Calculated properties

- trigonal FrAg3S2 [P-3m1]: r2SCAN meta-GGA bulk modulus 13 GPa
- orthorhombic HgZn2Te3 [Imm2]: Stillinger-Weber (force field) bulk modulus 48 GPa
- rhombohedral BiAlF6 [R-3]: SevenNet-0 (machine-learned potential) bulk modulus 20 GPa
- tetragonal Pt4Co4Ga [I4/mmm]: GGA-PBEsol bulk modulus 226 GPa
- tetragonal CuTlSe2 [P-4m2]: MACE-MPA-0 (machine-learned potential) bulk modulus 42 GPa
- rhombohedral ordered Cd0.375Hg0.125Zn0.5Te [R3m]: PET-OMat-S (machine-learned potential) bulk modulus 37 GPa
- tetragonal ordered Ta0.5Nb0.5CoAl2 [P-4m2]: PET-OMat-S (machine-learned potential) bulk modulus 127 GPa
- monoclinic ordered Ga0.5Al0.5As [C2/m], in the unit cell of GaAlP2: r2SCAN meta-GGA bulk modulus 113 GPa
- tetragonal Nb3Si2 [P4/mbm]: PET-OMat-S (machine-learned potential) bulk modulus 187 GPa
- tetragonal Rb2CsNbO4 [I-42m]: GGA-PBEsol bulk modulus 28 GPa
- cubic Ir7Ni [Fm-3m]: GGA-PBEsol bulk modulus 364 GPa
- tetragonal NbAg4 [I4/m]: PET-OMat-S (machine-learned potential) bulk modulus 111 GPa